Calculated properties

a mean-field microkinetic model on optB88-vdW//rev-vdW-DF2 (worse than guessing on published processes) run on thermal ALD of TiSi2 on Si-terminated C49-TiSi2(021) (axes a < c < b) from TiCpCl3, then SiH4, then H2, doses: 10 Pa for 2 s then 100 Pa for 10 s then 100 Pa for 10 s, with 5 s purges (remark: this model missed its lab check; the model has no sink for the precursor's carbon, so any that stays limits growth; some by-products' volatility is assumed; no growth of TiSi2, with solid SiC favoured; that may be false, as this functional puts deposition too far uphill) finished: net Si loading per cycle at T = 400 °C = 0.026 atoms/nm², net Ti loading per cycle at T = 400 °C = 0.013 atoms/nm²